Simulation summary

* HgSe (mercury selenide) (P1): r²SCAN+rVV10 magnetic moment per atom 0.00 μB/atom
* CaAg2SiS4 (I222): r²SCAN+rVV10 magnetic moment per atom 0.00 μB/atom